Computed values

compound, case, functional, remark, result
amorphous GaZnO_x (Ga/Zn = 1/1), "O atom (bonded to 2 Ga and 1 Zn at 1.88 to 1.94 Å), defect-free, quenched sample 5", DFT (r2SCAN), such values missed their lab check; a learned potential made the glass, quadrupole coupling C_Q of ¹⁷O 4.90 MHz; field-gradient asymmetry η 0.29
Si(OEt)4 adsorbed on bare hexagonal La2O3(0001), "coverage 0.83 per nm², intact", r2SCAN+rVV10, -, net Bader charge on the adsorbate -0.01 e; vacuum level shift on adsorption -0.14 eV
amorphous GaZnO_x (Ga/Zn = 1/2), "Zn atom (bonded to 5 O; 4.00 Å from the defect) at an O vacancy (charge 0; the missing O was bonded to 1 Ga and 2 Zn; nearest metals Zn at 1.3 Å, Ga at 1.6 Å, Zn at 2.2 Å, Zn at 3.4 Å and Ga at 3.4 Å)", DFT (r2SCAN), such values missed their lab check; a learned potential made the glass, quadrupole coupling C_Q of ⁶⁷Zn -19.9 MHz; field-gradient asymmetry η 0.87
Ru_Ti at the coherent C54-TiSi2(001)/O-terminated SiO2(0001) (α-quartz) interface, "substituting on the most open Ti site, one solute atom per 0.59 nm², matched at 1:1 surface cells, rotated by 0.1°, SiO2 strained by -2.9% and -3.4%, with a the shortest axis and c the longest", DFT (r2SCAN), "not checked against measurements; an idealized interface, with no sites tried inside the SiO2", segregation energy from a substitutional site in bulk TiSi2 (negative if bound) -0.12 eV
amorphous In-Ga-Zn-O (In:Ga:Zn = 5:1:6), "90 O atoms, defect-free, quenched sample 6", DFT (r2SCAN), such values missed their lab check; a learned potential made the glass, mean size of the quadrupole coupling C_Q of ¹⁷O (over all) 2.92 MHz; mean size of the quadrupole coupling C_Q of ¹⁷O (over the 24 bonded to 3 metals) 4.06 MHz; mean size of the quadrupole coupling C_Q of ¹⁷O (over the 65 bonded to 4 metals) 2.50 MHz
O migration toward the interior of CoSi at its Co/Si-terminated (100) facet, "the most weakly bound atom of an adsorbed layer of 5.1 O atoms/nm² (4 per cell), with the others left on the surface, from its most stable site on the surface to that up to 2.15 Å deep", r2SCAN+rVV10 on rescaled rev-vdW-DF2 geometries, not checked against measurements; the slab may have a lower magnetic state; the saddle leads to a state with another adatom moved, overall barrier (without zero-point energy) 1.90 eV
β-Ga2O3(010) with no adsorbed species, "band of the Hf-O stretch of O bonded to Ga and Hf (mixed with the Ga-O stretch of O bonded to Ga and Hf; one mode per cell) at the reacting site after the step HfCl4 → HfCl3* + Cl*, 1.4 nm² cell", DFT-PBEsol, "such values missed their lab check in r2SCAN+rVV10; other bonds also changed, which the equation doesn't show; the product may have lower forms", harmonic wavenumber 894 cm-1
InGaZnO4 in a low-density amorphous state at 5.24 g/cm³, "Ga atom (bonded to 4 O; to 5 O without the defect; 2.64 Å from the defect) at interstitial H (charge +1; as a hydroxyl; nearest metals Ga at 2.4 Å, Ga at 2.6 Å, In at 2.8 Å, In at 3.1 Å and Zn at 3.3 Å)", HSE06 on r2SCAN geometries, such values missed their lab check; a learned potential made the glass; includes a lasting rearrangement of the glass, quadrupole coupling C_Q of ⁷¹Ga 20.7 MHz